Calculated properties

When Si on Al's site next to Zr on Al's site in alpha-Al2O3 [R-3c] (charge -1, spin 1/2, about C1 symmetry, nucleus: Zr with 6 O at 2.10 to 2.23 Å, part of the defect and with the most spin) is calculated with HSE06 (remark: hardly checked against measurements for such a metal; this charge is never the stable one; the orbital term is left out, and may be large; the isotropic part lacks core polarization), the axial hyperfine parameter b of ⁹¹Zr (defined by A∥ = a + 2b) is -20.4 MHz.

When Si-H bond oxidation by H2SO5 in water, with the Si(OSiH3)(SiH3)2-H cluster representing silicon's native oxide (3 extra explicit H2O, preassociated etchant at 1 mol/L, concerted oxidation) is calculated with ωB97M-V/C-PCM//B3LYP-D4 (remark: this method missed its lab check), the Gibbs energy change ΔG for forming the prereaction complex from the separated reactants at 25 °C is 32.0 kJ/mol, the relative Gibbs energy of the TS referenced to separated reactants (Si-O forms, H-O forms, Si-H breaks, O-O breaks, H transfers, 25 °C) is 130.9 kJ/mol and the Gibbs free energy change from the separated reactants to the product complex at 25 °C is -416.2 kJ/mol.

When a Ga atom (bonded to 6 O at 1.89 to 2.25 Å) in amorphous In-Ga oxide (In:Ga = 1:2) (defect-free, quenched sample 3) is calculated with LAK on r2SCAN geometries (remark: such values missed their lab check; a learned potential made the glass), the ⁷¹Ga quadrupole coupling constant (C_Q) is 18.6 MHz.

We ran ωB97X-D3(BJ) on gas-phase ligand exchange between MoOCl3 and Zn(C2H5)2 to form MoO(C2H5)Cl2 and Zn(C2H5)Cl and found that its r(Mo–C) for the bond formed in the first product is 2.08 Å, its Mayer bond index for the Mo-C bond formed in the first product is 1.09, its Hirshfeld charge of Mo in the first product is 0.74 e, its distance between the newly bonded Zn and Cl atoms in the second product is 2.11 Å, its Mayer bond index for the Zn-Cl bond formed in the second product is 1.02 and its partial atomic charge of zinc in the second product (Hirshfeld method) is 0.50 e.

When the reaction Si-CH3 + CH3OH → Si-OCH3 + CH4 of one molecule with one Si-CH3 bond in amorphous organosilicate dielectric (SiCOH) averaging 0.33 methyl groups per silicon atom (simulated as Si30C10O55H30) (at one 1.83 Å bond picked for a low product, with the attacked Si bonded to 3 O and 1 C, and the leaving C to 3 H and 1 Si at angles of 110°, 111° and 112° to the bond, in the product) is calculated with r2SCAN+rVV10 (remark: the glass is a bond-switching model), the net charge on the attacked Si by Bader partitioning is 3.26 e and the net Bader charge on the reacting molecule's O is -1.39 e.

We ran r2SCAN+rVV10 on a single Br atom on suspended graphene containing a double vacancy (remark: r2SCAN+rVV10 missed the one such barrier measured; bonds of the sheet break open; the atom probably desorbs more easily than it passes) and found that its penetration barrier through the sheet from the landing site is 1.85 eV.

We ran HISS on a substitutional boron impurity at the silicon site in zircon-type HfSiO4 (spin magnetic moments of 1 and 0 μB in charge states 0 and -1, respectively) (remark: this method missed its lab check) and found that its transition level ε(-/0) measured from the VBM is 1.83 eV and its transition level ε(-/0) measured down from the CBM is 6.38 eV.

We ran HSE06 ΔSCF on r2SCAN+rVV10 geometries on a Cl atom (bonded to Al; accepting an H bond from O) of intact adsorbed AlMe2Cl on AlN(10-10) surface with every topmost Al capped by one OH and every topmost N by one H (1.08 nm⁻² coverage) (remark: its lab check passed, but had no case like this; the surface is metastable, as it has a lower form) and found that its Cl 2p3/2 core-level binding energy (CLBE, from the surface's pre-adsorption vacuum level, aligned to one measured peak) is 203.42 eV.

We ran HSE06 on a substitutional aluminum impurity at the yttrium site complexed with a native oxygen interstitial in cubic Y2O3 (charge +1, spin 1/2, on the Y site with 6 O at a mean 2.28 Å, about C1 symmetry, nucleus: O with 1 Al at 1.94 Å and 3 Y at 2.33 to 2.51 Å, 3.04 Å from the atom with the most spin) (remark: this charge is never the stable one) and found that its principal component of A(¹⁷O) with the smallest absolute value is 0.69 MHz, its intermediate-magnitude principal value of the ¹⁷O hyperfine tensor is 0.84 MHz, its ¹⁷O principal hyperfine coupling constant (largest in magnitude) is -8.81 MHz and its core-polarization contribution to the ¹⁷O isotropic hyperfine coupling constant is 2.46 MHz.

We ran r2SCAN+rVV10 with HSE06 band edges on a substitutional calcium impurity at the germanium site in alpha-GeSe and found that its only stable charge state is 0.00 e.

We ran HSE06 on a substitutional magnesium impurity at the aluminum site in luzonite Ga3AlAs4 (alloy with an ordered atomic arrangement) (remark: not checked against measurements) and found that its most positive stable charge is 0.00 e and its q_min (lowest stable charge state) is -1 e.

When an Al vacancy near the pseudomorphic Al0.25Ga0.75N/GaN(0001) interface (6.1-Å depth in Al0.25Ga0.75N relative to interface 2, where Al0.25Ga0.75N meets the (000-1) N-face of GaN, 4 bonds to N) is calculated with HISS (remark: one site in one model; the defect moves or rebonds away from this site; the same calculation in HSE06 missed its lab check), the effective correlation energy U for defect charge q = +3 is 1.16 eV.

We ran r2SCAN on a Ga atom (bonded to 4 O; 3.15 Å from the defect) at interstitial H (charge -1; as H on metal; nearest metals Zn at 1.6 Å, Zn at 1.8 Å, Zn at 2.7 Å, Zn at 3.0 Å and Ga at 3.1 Å) in amorphous multicomponent oxide with In, Ga and Zn cations in a mole ratio of 1:1:4 (remark: not checked against measurements; a learned potential made the glass; usually not the lowest form at this charge; without the cell's charged background, about 0.2 eV higher per unit of positive charge; with the core hole its sign may differ) and found that its initial-state gallium 1s core-electron binding energy minus its mean value in the film without defects is -0.21 eV and its Ga 1s binding energy shift in the initial-state approximation, relative to the same atom without the defect is 0.06 eV.

We ran r2SCAN on polar orthorhombic (Pca21) Hf0.5Zr0.5O2 with Ca on 3.12% of the cation sites and W on 3.12% of the cation sites (0 GPa, one Hf15Zr15CaWO64 quasirandom supercell, lowest of the unconstrained ferroelectric switching paths found, 32 formula units) (remark: not checked against measurements) and found that its ferroelectric switching energy barrier is 35.5 meV per formula unit.

When the gas-phase ligand exchange WOF4 + SiH3N(CH3)2 → WO(N(CH3)2)F3 + SiH3F is calculated with PW6B95-D3(BJ)//ωB97X-D3(BJ) (ωB97X-V for some structures) (remark: not checked against measurements), the Δ‡H at 298 K (singlet PES, referenced to separated reactants) is -28.0 kJ/mol.

We ran r2SCAN+rVV10 on the etch step (*Ge)2(*GeCl)SiCl + Cl(g) → (*Ge)(*GeCl)SiCl2 + *Ge• (Cl• breaking the Si-Ge back bond, from the Si side) on 2×1-reconstructed Si0.5Ge0.5(100) surface, one Cl per dimer atom (one Si at the site coordinated before the step to Cl at 2.04 Å and Ge at 2.38, 2.39 and 2.46 Å, 1.22 nm² simulation cell) (remark: this method missed its lab check on barriers; a structure isn't fully relaxed; its electronic state is in doubt; one random arrangement of the alloy; semilocal DFT tends to lower or remove radicals' barriers; the saddle may be that of another motion) and found that its Ea,rev is 1.38 eV.